Computed values

formula  space group  system  theory  result
YCuCoGe2  I-4m2, No. 119  -  PBEsol  volume per atom 15.9 A^3/atom
WMo  Cmm2  +2% biaxial strain in the (001) plane  r²SCAN  D(E) averaged from about 0.2 eV below to about 0.2 eV above EF 0.501 states/eV per atom; elastic strain energy 17.86 meV/atom; average in-plane normal stress (+ tensile, − compressive) 9.150 GPa
MgCdZn5O7  R3m, No. 160  at 2.5 GPa  r²SCAN  a-axis lattice constant 3.241 Å; c-axis length 56.43 Å; volumetric mass density 5.586 g/cc; mean nearest-neighbour (NN) spacing 1.968 Å; shortest center-to-vertex distance in the Cd coordination polyhedron 2.146 Å; longest center-to-vertex distance in the Cd coordination polyhedron 2.193 Å
PtTaNbTe6  Cm, No. 8  +3% biaxial strain in the (001) plane, other dimensions held  HSE06  calculated Eg 0.00 eV
C40 TaSi2  P6422  -  PBEsol+SOC  D(E) averaged from about 0.2 eV below to about 0.2 eV above EF 0.355 states/eV per atom
MgSiCo2  Fm-3m, No. 225  -  MS1  D(E) averaged from about 0.2 eV below to about 0.2 eV above EF 0.402 states/eV per atom; Fermi-surface average of vF 2.456 10⁵ m/s
CaAu4Bi4  I4/m, No. 87  -  r²SCAN  bulk modulus 47 GPa
CH3N3O2Se  P-1, No. 2  -  rVV10  volume per atom 11.8 A^3/atom